DFT-r2SCAN predicts that a Ga atom (neighbours O at 1.84, 1.86 and 1.96 Å; H at 1.58 Å; nearest metal In at 2.80 Å; 1.58 Å from the defect) at an O vacancy holding two H (charge 0; as two H on metals; the missing O was bonded to 2 In and 1 Ga; nearest metals Ga at 1.8 Å, In at 2.3 Å, In at 2.4 Å, Ga at 3.2 Å and Ga at 3.4 Å) in amorphous InGaZnO4 with a low mass density of 5.24 g cm⁻³ (remark: such values missed their lab check; a learned potential made the glass) has a ⁷¹Ga quadrupole coupling C_Q (eQV_zz/h) of 24.7 MHz and an electric-field-gradient (EFG) asymmetry η of 0.14.